* VPd [P4/nmm]: SCAN electronic density of states near the Fermi level (within about 0.2 eV) 0.955 states/eV per atom